{"compound": "(11-20)-oriented Al2CuAgO4 surface", "space_group": "P-6m2, No. 187", "system": "5.8 Å thick layer", "method": "PBE+D4", "conduction band minimum below the vacuum level [eV]": 3.7}
{"compound": "Mo3WSeTe7", "space_group": "P3m1, No. 156", "system": "As_Te (site 5 of 7), 1 of 28 replaced", "method": "rVV10", "substitutional energy [eV]": 0.6}
{"compound": "SnSi2Ge3", "space_group": "P3m1, No. 156", "method": "DFT (PBEsol)", "formation energy [eV/atom]": 0.1}
{"compound": "GaIn2P3", "space_group": "Cmc2_1, No. 36", "method": "DFT (LDA)", "bulk modulus [GPa]": 77}
{"compound": "ordered Sn0.375Si0.125Ge0.5", "space_group": "P-43m, No. 215", "method": "DFT (LDA)", "bulk modulus [GPa]": 61}
{"compound": "(001)-oriented NbHf2N3 surface", "space_group": "Immm, No. 71", "system": "4.7 Å thick layer", "method": "DFT (PBEsol)", "density of electronic states g(E) within roughly 0.2 eV on either side of the Fermi level [states/eV per atom]": 0.664}
{"compound": "ordered Hf0.8Zr0.2N", "space_group": "R-3m, No. 166", "method": "AM05", "density of electronic states g(E) within roughly 0.4 eV on either side of the Fermi level [states/eV per atom]": 0.299}
{"compound": "ferrous sulfide", "space_group": "P4/nmm, No. 129", "system": "ultrathin sheet, 4-layer-thick film", "method": "PBE+D3(BJ)", "remark": "doubtful", "work function Φ [eV]": 4.8}
{"compound": "spinel iron(II) chromite", "method": "revPBE", "maximum site-projected spin moment [μB]": 3.414}
{"compound": "InBiSe2Te", "space_group": "R3m, No. 160", "system": "ultrathin sheet, 3-layer-thick film", "method": "PBE+D3(BJ)", "cleavage energy Ecl [J m-2]": 0.4}
{"compound": "corundum-type In2O3", "space_group": "R-3c", "system": "(0001) surface, 7.3 Å film", "method": "DFT (PBE)", "remark": "doubtful: it includes the strain energy of another functional's geometry", "surface energy per unit area [J m-2]": 1.1}
{"compound": "rock-salt NbC", "space_group": "Fm-3m", "system": "(001) surface, 6.7 Å film", "method": "PW91", "remark": "doubtful: it includes the strain energy of another functional's geometry", "surface energy per unit area [J m-2]": 1.4, "experiment": "NbC (Fm-3m): mean surface energy 2.35 J/m²"}
{"compound": "tetragonal hafnium dioxide", "system": "Si_Hf, 1-in-8 doping, with -3% equibiaxial strain parallel to (001)", "method": "PW91", "calculated largest energy gap near the Fermi level [eV]": 3.934, "calculated E_LUMO − E_HOMO [eV]": 3.934, "experiment": "undoped HfO2 (phase not stated): band gap 5.8 eV (approximate value)"}
{"compound": "ordered Ta0.5Nb0.5P", "space_group": "Imm2, No. 44", "method": "DFT (PBEsol)", "unit-cell parameter a [Å]": 3.310, "lattice parameter b [Å]": 3.320, "c lattice constant [Å]": 11.27}
{"compound": "AlGa4SbAs4", "space_group": "Cm, No. 8", "method": "optB88-vdW", "average volume per atom [Å^3/atom]": 25}
{"compound": "lonsdaleite (C)", "space_group": "P63/mmc", "system": "(10-10) surface, 13.1 Å film, hydrogen-capped", "method": "revPBE", "conduction band minimum below the vacuum level [eV]": 0.9}
{"compound": "Mo2SSe3", "space_group": "Pmn21", "system": "sheet, 2 layers", "method": "GLLB-SC", "calculated Eg [eV]": 1.6}
{"compound": "Ni7Fe3Mn2", "space_group": "Fmmm, No. 69", "method": "SevenNet-0 (machine-learned potential)", "bulk modulus [GPa]": 135}
{"compound": "Sn3S5Se", "space_group": "Cm, No. 8", "method": "PET-OMat-S+D3(BJ) (machine-learned potential)", "polycrystalline shear modulus in the Voigt-Reuss-Hill approximation [GPa]": 19.69, "isotropic Young's modulus in the Voigt–Reuss–Hill (VRH) scheme [GPa]": 49.73, "Poisson's ratio νH in the Hill approximation": 0.263}
{"compound": "ZrTiNO", "space_group": "R3m", "system": "neutral Ti vacancy, 28-atom cell", "method": "DFT (r2SCAN)", "density of electronic states g(E) within roughly 0.4 eV on either side of the Fermi level [states/eV per atom]": 0.346}
{"compound": "(001)-oriented Cu2NiCo2 surface", "space_group": "Immm, No. 71", "system": "12.4 Å thick layer", "method": "DFT (PBEsol)", "density of electronic states g(E) within roughly 0.2 eV on either side of the Fermi level [states/eV per atom]": 1.246, "spin polarization around the Fermi energy [%]": -66.84, "maximum site-projected spin moment [μB]": 1.854}
{"compound": "InAl5P2As3Sb", "space_group": "Cm, No. 8", "method": "DFT (PBEsol)", "average volume per atom [Å^3/atom]": 24}
{"compound": "Cu5Co", "space_group": "R-3m, No. 166", "system": "V_Co[0], 24-atom supercell, Cu-rich conditions", "method": "PET-OMat-S (machine-learned potential)", "defect formation enthalpy ΔHf [eV]": 2.6}
{"compound": "In5AlP2As3Sb", "space_group": "Cm, No. 8", "method": "B3LYP", "remark": "doubtful: it includes the strain energy of another functional's geometry", "ΔE_mix vs. Cm In6P2As3Sb and Cm Al6P2As3Sb [meV/atom]": 16.59}